DFT results

Rb2HfO3 in Cmcm by r2SCAN meta-GGA → Hf quadrupolar coupling constant CQ (absolute value) 1101 MHz, highest ν_NQR(Hf) 213 MHz
C7NBrF4 in Pna21 by r2SCAN+rVV10 → Br quadrupolar coupling constant CQ (absolute value) 637 MHz, highest ν_NQR(Br) 320 MHz
Ti2Mn2Ir2GaGe in P-4m2 by r2SCAN meta-GGA → Ga quadrupolar coupling constant CQ (absolute value) 9.31 MHz, highest ν_NQR(Ga) 4.65 MHz, Vzz(Ge) 3.85 ×10²¹ V/m², EFG asymmetry parameter η at the Ge site 0.00, Ge quadrupolar coupling constant CQ (absolute value) 18.3 MHz, highest ν_NQR(Ge) 3.04 MHz
Ba3MnUS6 in R-3c by r2SCAN+rVV10 → Mn quadrupolar coupling constant CQ (absolute value) 10.0 MHz, highest ν_NQR(Mn) 3.00 MHz, Vzz(S) 1.04 ×10²¹ V/m², EFG asymmetry parameter η at the S site 0.66, S quadrupolar coupling constant CQ (absolute value) 1.75 MHz, highest ν_NQR(S) 0.933 MHz